{"formula": "m-Hf0.5Zr0.5O2 (space group P21/c) with substitutional Sc at 6.25% of cation sites and H at 3.12% of anion sites", "case": "fully relaxed, single Hf15Zr15Sc2O62H2 SQS", "xc": "LDA", "remark": "not checked against measurements", "shortest edge length of the pseudo-cubic unit cell [Å]": 5.072, "intermediate edge length of the pseudocubic cell [Å]": 5.143, "longest pseudocubic lattice parameter [Å]": 5.232}
{"formula": "P42/nmc tetragonal polymorph of ZrO2 with 1.56% of the anion sites substituted by N and 1.56% by H", "case": "supercell of Zr32O62NH, σij = 0 for all components", "xc": "HSE06", "remark": "not checked against measurements", "shortest edge length of the pseudo-cubic unit cell [Å]": 5.074, "intermediate edge length of the pseudocubic cell [Å]": 5.076, "longest pseudocubic lattice parameter [Å]": 5.197}
{"formula": "polar orthorhombic (Pca21) ZrO2 with Ba on 6.25% of the cation sites and compensating vacancies on 3.12% of the O sites", "case": "clamped to the polar phase's (001) plane at -2% biaxial strain, in its own lowest orientation, one quasi-random Zr30Ba2O62 cell", "xc": "PBEsol", "remark": "not checked against measurements", "shortest edge length of the pseudo-cubic unit cell [Å]": 4.948, "intermediate edge length of the pseudocubic cell [Å]": 5.193, "longest pseudocubic lattice parameter [Å]": 5.321}
{"formula": "antipolar Pbca-HfO2 with 12.5% of the host cations replaced by gadolinium and 3.12% of the oxygen sites left vacant to compensate", "case": "εxx = εyy = +2% referred to the polar phase's (111) plane, this phase's own lowest-energy orientation, one SQS realization, Hf28Gd4O62", "xc": "LDA", "remark": "not checked against measurements", "shortest edge length of the pseudo-cubic unit cell [Å]": 5.054, "intermediate edge length of the pseudocubic cell [Å]": 5.110, "longest pseudocubic lattice parameter [Å]": 5.217}